{"compound": "MoCl₅ + Al(N(CH₃)₂)3 → Mo(N(CH₃)₂)Cl₄ + Al(N(CH₃)₂)2Cl (ligand exchange, gas phase)", "method": "ωB97M-V//ωB97X-D3(BJ)", "Eckart tunnelling factor κ at 100 °C for the highest TS": 1, "Eckart tunnelling factor κ at 200 °C for the highest TS": 1, "Eckart tunnelling factor κ at 300 °C for the highest TS": 1, "Eckart tunnelling factor κ at 400 °C for the highest TS": 1}
{"compound": "C", "space_group": "Fd3̄m", "system": "V solute atom at an C lattice site, coherent TB on (111),, charge +1", "method": "r2SCAN", "remark": "the charge may not stay on the guest", "vanadium Bader net charge at the nearest site to the fault plane [e]": 1.54, "distance between vanadium and its closest atom, for V on the site nearest the fault plane [Å]": 1.779, "QTAIM charge of V at a site remote from the fault [e]": 1.50, "nearest-neighbor distance of V far from the fault [Å]": 1.756}
{"compound": "theta-Al₂O₃", "space_group": "C2/m", "system": "fluorine–nitrogen defect pair (F_O–N_O), charge +1, spin 1/2, on the O site with 3 Al at a mean 1.83 Å and the O site with 3 Al at a mean 1.79 Å, about C1 symmetry, nucleus: Al with 3 O at 1.75 to 1.79 Å and 1 N at 1.84 Å, 1.84 Å from the atom with the most spin", "method": "PBEsol on HSE06 geometries", "remark": "the isotropic part lacks core polarization", "isotropic ²⁷Al HFCC [MHz]": -29.2, "²⁷Al dipolar hyperfine coupling b (A∥ = a_iso + 2b) [MHz]": 0.81}
{"compound": "polar Pca2₁ phase of Hf₀.₅Zr₀.₅O₂ with 6.25 cat.% Sn", "system": "clamped to the polar phase's (111) plane at 0% biaxial strain, in its own lowest orientation, one quasi-random Hf15Zr15Sn2O64 cell", "method": "r2SCAN", "remark": "not checked against measurements", "energy above the polar Pca2_1 film [meV per formula unit]": 0.0}